Relaxed structures from a DFT study of these cases:
- a 2-atom Cu cluster on bare IrO2(110)
- a single Cu adatom on bare IrO2(110)
- a 3-atom Cu cluster on bare IrO2(110)
- a 4-atom Cu cluster on bare IrO2(110)
- a 5-atom Cu cluster on bare IrO2(110)
- a 6-atom Cu cluster on bare IrO2(110)

They can include metastable forms and reference structures, such as a clean host or a free molecule. Learned potentials proposed many of the starting structures, and made any amorphous part.

A slab (Cu6Ir36O72), relaxed in r2SCAN+rVV10 with the first 36 atoms held:
114
Lattice="11.395 0 0 -4.3741 10.5221 0 0 0 27.2" pbc="T T F"
O 0 0 2
O 8.767 1.754 2
O 6.139 3.507 2
O 3.51 5.261 2
O 0.882 7.015 2
O -1.746 8.768 2
O 2.398 0.748 3.21
Ir 4.383 0.877 3.21
Ir 10.081 0.877 3.21
O 6.369 1.006 3.21
O -0.23 2.501 3.21
Ir 1.755 2.63 3.21
Ir 7.453 2.63 3.21
O 3.741 2.76 3.21
O 8.536 4.255 3.21
Ir -0.873 4.384 3.21
Ir 4.824 4.384 3.21
O 1.112 4.514 3.21
O 5.908 6.008 3.21
Ir 2.196 6.138 3.21
Ir 7.894 6.138 3.21
O -1.516 6.267 3.21
O 3.28 7.762 3.21
Ir -0.432 7.892 3.21
Ir 5.266 7.892 3.21
O 7.251 8.021 3.21
O 0.652 9.516 3.21
Ir -3.06 9.645 3.21
Ir 2.638 9.645 3.21
O 4.623 9.775 3.21
O 0 0 4.419
O 8.767 1.754 4.419
O 6.139 3.507 4.419
O 3.51 5.261 4.419
O 0.882 7.015 4.419
O -1.746 8.768 4.419
O 4.263 0.731 5.133
O 1.636 2.434 5.133
O -0.962 4.214 5.126
O 7.798 5.973 5.116
O 5.194 7.786 5.116
O 2.513 9.498 5.116
O 6.747 1.575 6.298
O 4.12 3.332 6.304
O 1.497 5.083 6.297
Ir 9.182 5.209 6.33
O -1.138 6.839 6.299
Ir 6.553 6.963 6.319
O 7.634 8.588 6.302
Ir 3.904 8.731 6.318
O 5 10.345 6.292
Ir 1.287 10.477 6.344
O 1.954 0.083 6.446
Ir 3.037 1.708 6.365
Ir 8.733 1.706 6.362
O -0.672 1.835 6.438
Ir 0.42 3.454 6.352
Ir 6.105 3.457 6.371
O 8.096 3.586 6.414
Ir 3.478 5.212 6.365
O 5.464 5.34 6.394
Ir 0.847 6.968 6.36
O 2.831 7.099 6.391
Ir -1.778 8.723 6.38
O 0.204 8.854 6.424
Ir 6.991 10.474 6.374
O 7.891 6.121 7.523
O 5.254 7.883 7.504
O 2.646 9.678 7.526
O 4.441 0.956 7.597
O 1.815 2.715 7.595
O -0.796 4.484 7.554
O 8.692 1.658 8.313
O 6.056 3.377 8.339
O 3.423 5.131 8.327
O 0.8 6.915 8.314
O -1.799 8.686 8.349
O 6.967 10.439 8.336
O 5.83 5.907 9.409
O 3.17 7.664 9.402
Ir 5.171 7.792 9.442
O 4.523 9.686 9.444
Ir 4.299 0.767 9.53
Ir 9.982 0.77 9.539
Ir 1.693 2.505 9.516
O 8.491 4.126 9.497
Ir -0.927 4.25 9.461
Ir 4.759 4.289 9.55
Ir 2.105 6.044 9.534
Ir 7.825 6.022 9.486
O 7.162 7.907 9.458
O -0.292 2.375 9.59
Ir 7.395 2.509 9.563
O 1.052 4.399 9.629
O -1.568 6.137 9.554
Ir -0.491 7.768 9.571
Ir -3.149 9.517 9.562
Ir 2.534 9.548 9.566
O 2.319 0.625 9.655
O 6.289 0.899 9.683
O 3.677 2.657 9.68
O 0.564 9.415 9.655
O 8.698 1.63 10.73
O 0.842 6.928 10.732
O 6.169 3.543 10.808
O 3.513 5.305 10.792
O -1.912 8.507 10.821
O 6.824 10.276 10.805
Cu 7.036 5.035 11.628
Cu 4.394 6.78 11.626
Cu -2.941 7.111 11.631
Cu 5.745 8.913 11.629
Cu 3.299 8.942 11.824
Cu 6.428 6.982 12.774

A slab (Cu6Ir36O72), relaxed in RPBE with the first 36 atoms held:
114
Lattice="11.395 0 0 -4.3741 10.5221 0 0 0 27.2" pbc="T T F"
O 0 0 2
O 8.767 1.754 2
O 6.139 3.507 2
O 3.51 5.261 2
O 0.882 7.015 2
O -1.746 8.768 2
O 2.398 0.748 3.21
Ir 4.383 0.877 3.21
Ir 10.081 0.877 3.21
O 6.369 1.006 3.21
O -0.23 2.501 3.21
Ir 1.755 2.63 3.21
Ir 7.453 2.63 3.21
O 3.741 2.76 3.21
O 8.536 4.255 3.21
Ir -0.873 4.384 3.21
Ir 4.824 4.384 3.21
O 1.112 4.514 3.21
O 5.908 6.008 3.21
Ir 2.196 6.138 3.21
Ir 7.894 6.138 3.21
O -1.516 6.267 3.21
O 3.28 7.762 3.21
Ir -0.432 7.892 3.21
Ir 5.266 7.892 3.21
O 7.251 8.021 3.21
O 0.652 9.516 3.21
Ir -3.06 9.645 3.21
Ir 2.638 9.645 3.21
O 4.623 9.775 3.21
O 0 0 4.419
O 8.767 1.754 4.419
O 6.139 3.507 4.419
O 3.51 5.261 4.419
O 0.882 7.015 4.419
O -1.746 8.768 4.419
O 4.294 0.702 5.183
O 1.662 2.449 5.17
O -0.965 4.247 5.167
O 7.761 5.981 5.17
O 5.138 7.742 5.183
O 2.516 9.463 5.189
O 6.755 1.582 6.378
Ir 3.055 1.709 6.423
Ir 8.741 1.714 6.43
O 4.125 3.335 6.372
Ir 0.429 3.461 6.401
Ir 6.11 3.47 6.438
O 1.5 5.085 6.368
Ir 3.485 5.222 6.442
Ir 9.17 5.231 6.401
O -1.136 6.844 6.368
Ir 0.857 6.977 6.439
Ir 6.544 6.984 6.422
O 7.635 8.596 6.372
Ir -1.773 8.73 6.442
Ir 3.918 8.736 6.448
O 5.007 10.353 6.378
Ir 1.306 10.478 6.448
Ir 6.998 10.482 6.438
O 1.967 0.089 6.493
O -0.665 1.843 6.465
O 8.095 3.601 6.465
O 5.466 5.358 6.493
O 2.842 7.108 6.518
O 0.216 8.86 6.518
O -0.874 4.383 7.612
O 4.452 0.962 7.702
O 1.772 2.614 7.656
O 7.873 6.147 7.656
O 5.318 7.988 7.702
O 2.691 9.725 7.732
O 8.687 1.634 8.444
O 0.86 6.982 8.45
O 6.07 3.427 8.466
O 3.476 5.191 8.467
O -1.798 8.71 8.467
O 6.973 10.428 8.466
O -0.277 2.421 9.561
O 8.48 4.181 9.561
Ir -0.926 4.305 9.608
O 1.061 4.429 9.591
O -1.574 6.188 9.591
Ir 4.351 0.78 9.683
Ir 10.035 0.808 9.719
Ir 1.72 2.54 9.701
Ir 7.407 2.562 9.719
Ir 2.136 6.048 9.722
Ir 7.824 6.071 9.701
Ir -0.492 7.801 9.722
Ir 5.188 7.824 9.682
Ir 2.582 9.562 9.728
O 2.379 0.645 9.783
O 3.717 2.661 9.816
Ir 4.772 4.305 9.764
O 5.821 5.952 9.783
O 7.169 7.961 9.816
Ir -3.113 9.566 9.764
O 6.328 0.933 9.882
O 3.215 7.679 9.855
O 0.6 9.424 9.855
O 4.571 9.709 9.882
O 0.008 0.064 11.031
O 8.808 1.815 10.998
O 6.195 3.539 11.031
O 3.356 5.076 11.034
O 0.739 6.8 11.006
O -1.858 8.554 11.034
Cu 0.748 1.719 11.911
Cu 9.799 3.3 11.89
Cu 2.109 3.755 11.915
Cu 7.438 4.858 11.911
Cu -0.254 5.312 11.895
Cu -2.599 6.896 11.915

A slab (Cu6Ir36O72), relaxed in PBEsol with the first 36 atoms held:
114
Lattice="11.395 0 0 -4.3741 10.5221 0 0 0 27.2" pbc="T T F"
O 0 0 2
O 8.767 1.754 2
O 6.139 3.507 2
O 3.51 5.261 2
O 0.882 7.015 2
O -1.746 8.768 2
O 2.398 0.748 3.21
Ir 4.383 0.877 3.21
Ir 10.081 0.877 3.21
O 6.369 1.006 3.21
O -0.23 2.501 3.21
Ir 1.755 2.63 3.21
Ir 7.453 2.63 3.21
O 3.741 2.76 3.21
O 8.536 4.255 3.21
Ir -0.873 4.384 3.21
Ir 4.824 4.384 3.21
O 1.112 4.514 3.21
O 5.908 6.008 3.21
Ir 2.196 6.138 3.21
Ir 7.894 6.138 3.21
O -1.516 6.267 3.21
O 3.28 7.762 3.21
Ir -0.432 7.892 3.21
Ir 5.266 7.892 3.21
O 7.251 8.021 3.21
O 0.652 9.516 3.21
Ir -3.06 9.645 3.21
Ir 2.638 9.645 3.21
O 4.623 9.775 3.21
O 0 0 4.419
O 8.767 1.754 4.419
O 6.139 3.507 4.419
O 3.51 5.261 4.419
O 0.882 7.015 4.419
O -1.746 8.768 4.419
O 4.286 0.682 5.138
O 1.66 2.438 5.124
O -0.969 4.24 5.12
O 7.752 5.975 5.124
O 5.124 7.727 5.138
O 2.5 9.439 5.146
O 6.749 1.572 6.305
Ir 3.05 1.692 6.334
O 4.12 3.324 6.299
Ir 0.42 3.445 6.309
O 1.494 5.076 6.293
Ir 9.159 5.217 6.309
O -1.143 6.835 6.293
Ir 6.531 6.973 6.333
O 7.627 8.588 6.299
O 5 10.342 6.305
O 1.958 0.071 6.426
Ir 8.731 1.7 6.363
O -0.676 1.824 6.392
Ir 6.101 3.457 6.372
O 8.083 3.583 6.392
Ir 3.477 5.207 6.377
O 5.453 5.342 6.426
Ir 0.848 6.964 6.372
Ir -1.782 8.716 6.377
Ir 3.908 8.722 6.364
Ir 1.298 10.463 6.364
Ir 6.989 10.467 6.373
O 2.831 7.091 6.452
O 0.204 8.844 6.451
O 1.767 2.601 7.517
O -0.884 4.367 7.469
O 7.862 6.137 7.517
O 4.451 0.959 7.571
O 5.315 7.985 7.571
O 2.689 9.722 7.602
O 8.665 1.601 8.323
O 6.051 3.404 8.347
O 3.459 5.161 8.35
O 0.846 6.96 8.331
O -1.818 8.683 8.35
O 6.96 10.402 8.347
O -0.294 2.394 9.345
O 8.462 4.154 9.345
Ir -0.946 4.274 9.41
O 1.038 4.396 9.384
O -1.596 6.153 9.384
Ir 4.332 0.748 9.509
Ir 10.017 0.78 9.546
Ir 1.702 2.508 9.499
Ir 7.389 2.534 9.546
Ir 7.801 6.041 9.499
Ir 5.167 7.795 9.509
O 2.365 0.618 9.6
O 3.695 2.627 9.639
Ir 4.751 4.275 9.6
O 5.801 5.929 9.6
Ir 2.114 6.016 9.551
Ir -0.512 7.769 9.551
O 7.146 7.928 9.639
Ir -3.132 9.535 9.6
Ir 2.562 9.532 9.551
O 6.307 0.902 9.702
O 3.197 7.653 9.672
O 0.583 9.397 9.672
O 4.551 9.677 9.702
O 0.006 0.069 10.817
O 8.807 1.813 10.782
O 6.2 3.539 10.817
O 3.307 5.016 10.822
O 0.698 6.739 10.792
O -1.894 8.487 10.822
Cu 0.679 1.732 11.608
Cu 9.785 3.279 11.595
Cu 2.028 3.749 11.614
Cu 7.478 4.799 11.607
Cu -0.283 5.267 11.602
Cu -2.573 6.819 11.614

A slab (Cu6Ir36O72), relaxed in RPBE with the first 36 atoms held:
114
Lattice="11.395 0 0 -4.3741 10.5221 0 0 0 27.2" pbc="T T F"
O 0 0 2
O 8.767 1.754 2
O 6.139 3.507 2
O 3.51 5.261 2
O 0.882 7.015 2
O -1.746 8.768 2
O 2.398 0.748 3.21
Ir 4.383 0.877 3.21
Ir 10.081 0.877 3.21
O 6.369 1.006 3.21
O -0.23 2.501 3.21
Ir 1.755 2.63 3.21
Ir 7.453 2.63 3.21
O 3.741 2.76 3.21
O 8.536 4.255 3.21
Ir -0.873 4.384 3.21
Ir 4.824 4.384 3.21
O 1.112 4.514 3.21
O 5.908 6.008 3.21
Ir 2.196 6.138 3.21
Ir 7.894 6.138 3.21
O -1.516 6.267 3.21
O 3.28 7.762 3.21
Ir -0.432 7.892 3.21
Ir 5.266 7.892 3.21
O 7.251 8.021 3.21
O 0.652 9.516 3.21
Ir -3.06 9.645 3.21
Ir 2.638 9.645 3.21
O 4.623 9.775 3.21
O 0 0 4.419
O 8.767 1.754 4.419
O 6.139 3.507 4.419
O 3.51 5.261 4.419
O 0.882 7.015 4.419
O -1.746 8.768 4.419
O 4.26 0.727 5.185
O 1.637 2.436 5.189
O -0.973 4.201 5.18
O 7.773 5.939 5.172
O 5.178 7.756 5.17
O 2.497 9.471 5.169
O 6.749 1.576 6.364
Ir 8.737 1.71 6.431
O 4.122 3.332 6.374
Ir 0.423 3.458 6.438
Ir 6.109 3.462 6.441
O 1.499 5.085 6.365
Ir 3.483 5.217 6.434
Ir 9.185 5.214 6.418
O -1.137 6.841 6.362
Ir 0.851 6.973 6.428
Ir 6.558 6.968 6.41
O 7.636 8.589 6.368
Ir -1.774 8.727 6.447
Ir 3.905 8.739 6.408
O 4.999 10.347 6.358
Ir 1.293 10.481 6.43
Ir 6.993 10.477 6.442
O 1.958 0.088 6.523
Ir 3.04 1.711 6.451
O -0.668 1.84 6.517
O 8.1 3.592 6.497
O 5.469 5.347 6.48
O 2.837 7.106 6.472
O 0.209 8.86 6.497
O 5.268 7.91 7.639
O 4.434 0.947 7.722
O 1.811 2.702 7.721
O -0.792 4.483 7.679
O 7.905 6.133 7.657
O 2.629 9.669 7.654
O 8.707 1.676 8.442
O 0.813 6.929 8.443
O 6.069 3.39 8.466
O 3.437 5.148 8.451
O -1.781 8.704 8.472
O 6.981 10.456 8.457
Ir -0.907 4.267 9.642
O 5.849 5.928 9.611
O 3.19 7.685 9.616
Ir 5.188 7.812 9.628
O 4.537 9.703 9.649
Ir 4.321 0.784 9.716
Ir 10 0.787 9.715
Ir 1.713 2.523 9.701
Ir 7.414 2.533 9.743
O 8.512 4.147 9.706
Ir 4.775 4.308 9.721
Ir 7.846 6.038 9.681
Ir 2.123 6.063 9.712
Ir -0.479 7.781 9.749
O 7.181 7.925 9.652
Ir -3.131 9.538 9.729
O -0.273 2.393 9.799
O 1.072 4.413 9.834
O -1.552 6.149 9.753
Ir 2.56 9.561 9.794
O 2.339 0.643 9.858
O 6.304 0.92 9.899
O 3.696 2.675 9.886
O 0.579 9.431 9.873
O 8.719 1.656 10.941
O 0.849 6.932 10.942
O 6.179 3.568 11.018
O 3.534 5.323 11.001
O -1.902 8.53 11.027
O 6.852 10.3 11.01
Cu 6.974 5.106 11.941
Cu 4.481 6.772 11.941
Cu 8.381 7.195 11.947
Cu 5.855 8.868 11.945
Cu 3.318 9.019 12.133
Cu 6.446 6.982 13.381

A slab (Cu6Ir36O72), relaxed in PBEsol with the first 36 atoms held:
114
Lattice="11.395 0 0 -4.3741 10.5221 0 0 0 27.2" pbc="T T F"
O 0 0 2
O 8.767 1.754 2
O 6.139 3.507 2
O 3.51 5.261 2
O 0.882 7.015 2
O -1.746 8.768 2
O 2.398 0.748 3.21
Ir 4.383 0.877 3.21
Ir 10.081 0.877 3.21
O 6.369 1.006 3.21
O -0.23 2.501 3.21
Ir 1.755 2.63 3.21
Ir 7.453 2.63 3.21
O 3.741 2.76 3.21
O 8.536 4.255 3.21
Ir -0.873 4.384 3.21
Ir 4.824 4.384 3.21
O 1.112 4.514 3.21
O 5.908 6.008 3.21
Ir 2.196 6.138 3.21
Ir 7.894 6.138 3.21
O -1.516 6.267 3.21
O 3.28 7.762 3.21
Ir -0.432 7.892 3.21
Ir 5.266 7.892 3.21
O 7.251 8.021 3.21
O 0.652 9.516 3.21
Ir -3.06 9.645 3.21
Ir 2.638 9.645 3.21
O 4.623 9.775 3.21
O 0 0 4.419
O 8.767 1.754 4.419
O 6.139 3.507 4.419
O 3.51 5.261 4.419
O 0.882 7.015 4.419
O -1.746 8.768 4.419
O 4.245 0.704 5.143
O 1.623 2.414 5.145
O -0.985 4.181 5.136
O 7.768 5.929 5.127
O 5.166 7.74 5.126
O 2.489 9.46 5.128
O 6.742 1.567 6.293
O 4.115 3.323 6.3
O 1.491 5.075 6.293
Ir 9.179 5.199 6.331
O -1.143 6.831 6.291
Ir 6.549 6.954 6.323
O 7.629 8.58 6.295
Ir 3.899 8.723 6.321
O 4.995 10.337 6.284
Ir 1.28 10.47 6.345
Ir 3.03 1.698 6.366
Ir 8.728 1.697 6.366
O -0.679 1.824 6.448
Ir 0.414 3.445 6.354
Ir 6.1 3.449 6.373
O 8.089 3.575 6.427
Ir 3.472 5.203 6.367
O 5.457 5.329 6.407
Ir 0.841 6.96 6.364
O 2.824 7.089 6.404
Ir -1.783 8.714 6.381
O 0.198 8.844 6.434
Ir 6.985 10.465 6.375
O 1.947 0.072 6.455
O 7.897 6.12 7.522
O 5.258 7.891 7.505
O 2.638 9.675 7.528
O 4.431 0.945 7.59
O 1.808 2.703 7.59
O -0.796 4.479 7.55
O 8.69 1.654 8.322
O 6.053 3.367 8.344
O 3.413 5.119 8.33
O 0.791 6.904 8.324
O 6.964 10.436 8.338
O -1.801 8.676 8.353
O 5.826 5.902 9.409
O 3.158 7.658 9.413
Ir 5.156 7.787 9.443
O 7.153 7.894 9.448
O 4.508 9.678 9.44
Ir 4.292 0.756 9.537
Ir 9.976 0.757 9.544
Ir 1.687 2.493 9.525
O 8.494 4.12 9.535
Ir -0.93 4.237 9.472
Ir 4.751 4.278 9.545
Ir 2.1 6.034 9.54
Ir 7.822 6.009 9.488
O -0.293 2.367 9.623
Ir 7.392 2.505 9.572
O 1.046 4.382 9.648
O -1.577 6.115 9.577
Ir -0.504 7.75 9.58
Ir -3.154 9.509 9.556
Ir 2.522 9.539 9.573
O 2.316 0.619 9.678
O 6.276 0.888 9.704
O 3.669 2.642 9.696
O 0.555 9.408 9.687
O 8.689 1.615 10.73
O 0.833 6.912 10.732
O 6.166 3.559 10.8
O 3.523 5.304 10.783
O -1.946 8.477 10.81
O 6.817 10.245 10.792
Cu 6.921 5.098 11.642
Cu 4.537 6.672 11.646
Cu 8.322 7.179 11.648
Cu 5.908 8.79 11.65
Cu 3.473 8.847 11.757
Cu 6.434 6.942 13.012
